With HSE06, we obtain for Rh2Co in P-3m1, #164 (remark: doubtful: it includes the strain energy of another functional's geometry) an E_f of 0.0 eV/atom.
With r2SCAN, we obtain for CaRuNiGa2(1 0 0) surface in I-4m2, #119 (thickness t = 4.1 Å) a γ_surf of 1.4 J/m2.
Calculations on a substitutional Ga impurity at the Cd site (next to 4 S) in Mg2Cd3S4Te in I-4m2, #119 (substituted fraction x = 1/15) with DD-r²SCANH (remark: doubtful: the k-mesh, or the interpolation on it, may be too coarse) yield a calculated largest Eg near the Fermi energy of 1.577 eV and a total magnetic moment per cell of 1 μ_B.
Calculations on PtZn3 in I4/mmm, #139 with r²SCAN+SOC yield a density of states within about 0.2 eV of the Fermi energy of 0.268 states/eV per atom.
Calculations on a substitutional Sb impurity at the Se site in K2HgSeTe in P2_1/m, #11 (substituted fraction x = 1/6) with PBEsol yield a total magnetic moment per cell of 1 μ_B and a largest local spin magnetic moment μ_spin of 0.327 μ_B.
With PBEsol, we obtain for Sc2Cu4Al5Ga in Cmmm, #65 a mean atomic volume of 15 Å³ per atom.
With r2SCAN, we obtain for a substitutional As impurity at the P site (site 1 of 2) in In4P3Sb in Pmm2, #25 (substituted fraction x = 1/12) a calculated largest Eg near the Fermi energy of 0.244 eV and a calculated HOMO-LUMO energy gap ΔEHL of 0.244 eV.
With HISS, we obtain for ZrO2 in Pbcn, #60 a Debye temperature (elastic) of 536.0 K.
With SevenNet-l3i5 (machine-learned potential), we obtain for a neutral Cu-site vacancy (next to 2 Au and 6 Sn) in Au2Cu3InSn6 in P-3m1, #164 (pure-element reservoirs, 36-atom supercell) a formation enthalpy of 0.2 eV.
Calculations on a substitutional vanadium impurity at the W site (site 3 of 4) in Cr3W4CN6 in P3m1, #156 (with 8.33% vanadium) with PBEsol (remark: doubtful) yield a density of states within about 0.4 eV of the Fermi energy of 0.571 states/eV per atom, a spin polarization ratio near the Fermi energy of 2.08 % and a largest local spin magnetic moment μ_spin of 1.474 μ_B.
With N12, we obtain for Al substituting for Ge in Rh3Ge2 in P-3m1 (1 in 12) (remark: doubtful) a density of states within about 0.4 eV of the Fermi energy of 0.346 states/eV per atom.
With PBEsol, we obtain for Sn3Sb2Se6(10-11) surface in P-31m, #162 (thickness t = 9.3 Å) a γ_surf of 0.2 J/m2.
Calculations on the (010) surface of CoNi2 in C2/c (11.0 Å film) with r2SCAN yield an E_vac − EF of 4.4 eV.
Calculations on a neutral P-site vacancy in V5B2P in I4/mcm, #140 (32 atoms/cell) with HSE06 yield a density of states within about 0.4 eV of the Fermi energy of 0.326 states/eV per atom.
With r²SCAN-L, we obtain for LiCaGaF6(11-20) surface in P312, #149 (thickness t = 5.1 Å) an electron affinity of 2.6 eV.
With r²SCAN+D3(BJ)-ATM, we obtain for Sr4Ti4O11 in Pmm2, #25 a density of states within about 0.4 eV of the Fermi energy of 0.242 states/eV per atom, a spin polarization ratio near the Fermi energy of 27.09 % and a largest local spin magnetic moment μ_spin of 0.263 μ_B.
With OFR2, we obtain for In5Al2As6Sb in Cm, #8 a calculated HOMO-LUMO energy gap ΔEHL of 0.018 eV.
With N12, we obtain for YHf4Ru5 in P4/mmm, #123 (remark: doubtful: it includes the strain energy of another functional's geometry) an E_f of -0.7 eV/atom.
With HSE06, we obtain for a substitutional Na impurity at the Ca site in orthorhombic CaF2 (substituted fraction x = 1/8) a calculated largest Eg near the Fermi energy of 9.316 eV, a calculated HOMO-LUMO energy gap ΔEHL of 0.339 eV, a total magnetic moment per cell of 1 μ_B and a largest local spin magnetic moment μ_spin of 0.360 μ_B. As measured, undoped CaF2 (Fm-3m) has a band gap of 12.0 eV (298 K).
With HISS, we obtain for an isolated sheet of GeC in P2/m, #10 (3-layer stack) an ionization energy of 5.0 eV.
With r2SCAN, we obtain for a substitutional Bi impurity at the Sn site in kesterite Cu2ZnSnSe4 (substituted fraction x = 1/4) a substitutional energy of 1.0 eV.
Calculations on a sheet of WSTe in R3m (2 layers) with HSE06+D3 yield a calculated energy gap of 1.1 eV.
Calculations on the (010) surface of Y7Pd2Se2 in Imm2 (7.6 Å film) with r2SCAN yield a density of states within about 0.2 eV of the Fermi energy of 1.192 states/eV per atom.
Calculations on a neutral S-site vacancy (4-fold site) in CdSn2S3 in Imm2, #44 (pure-element reservoirs, 30-atom supercell) with HSE06 (remark: doubtful: it includes the strain energy of another functional's geometry) yield a formation enthalpy of 2.1 eV.